Calculations on interstitial O₂ in low-density a-InGaZnO₄ (5.53 g/cm³) (at a site beside a void where it rests at charge 0 as a triplet O2 molecule, with O bonded to no metal, and O bonded to no metal) with r2SCAN (remark: a learned potential made the glass; not checked against measurements, and a related check on crystals missed; one site in one model) yield a transition level below conduction band (0/-1) of 0.29 eV.